Computed values

NbAlBa2O6 (#123); r²SCAN (remark: doubtful); hole effective mass (harmonic mean over directions) 1.445 m_e
SnCaN2 (#129); GGA-PBEsol (remark: doubtful); hole effective mass (harmonic mean over directions) 0.648 m_e
PbRbI3 (#140); r²SCAN; hole effective mass (harmonic mean over directions) 0.246 m_e
Hg2Mg2Se3S (#6); MN15-L (remark: doubtful); hole effective mass (harmonic mean over directions) 0.600 m_e
Tl4NaBr3I2 (#12); r²SCAN; hole effective mass (harmonic mean over directions) 1.014 m_e
Ga5P4Sb (I-4m2); TASK; hole effective mass (harmonic mean over directions) 0.234 m_e
Bi2Ag2O2SSe (#99); r²SCAN+rVV10; hole effective mass (harmonic mean over directions) 0.463 m_e
MgSrAsO4F (#15); r²SCAN+D3(BJ)-ATM (remark: doubtful); hole effective mass (harmonic mean over directions) 4.311 m_e
Y2Si2S7 (#12); GGA-PBEsol; hole effective mass (harmonic mean over directions) 0.783 m_e; shear modulus (VRH average) 21.81 GPa; Young's modulus E in the Hill approximation 57.22 GPa; Poisson's ratio (Hill) 0.312; longitudinal acoustic velocity (polycrystalline average) 5.229 km s⁻¹
Tl2HSI (#99); r²SCAN; hole effective mass (harmonic mean over directions) 0.442 m_e
Sn2RbCsO3 (#5); GGA-PBEsol; hole effective mass (harmonic mean over directions) 0.275 m_e; shear modulus (VRH average) 12.76 GPa; Young's modulus E in the Hill approximation 32.15 GPa; Poisson's ratio (Hill) 0.260; longitudinal acoustic velocity (polycrystalline average) 2.819 km s⁻¹
Rb2Mg2PSb (P4mm); AM05 (remark: doubtful); hole effective mass (harmonic mean over directions) 0.539 m_e
Al4N3P (#121); r²SCAN; hole effective mass (harmonic mean over directions) 0.782 m_e
InSr2O3H (#107); TASK; hole effective mass (harmonic mean over directions) 0.711 m_e
Cu2MgSiS3Se (#8); r²SCAN+SOC; hole effective mass (harmonic mean over directions) 0.765 m_e
VNaCl6 (#148); BEEF-vdW (remark: doubtful); hole effective mass (harmonic mean over directions) 3.950 m_e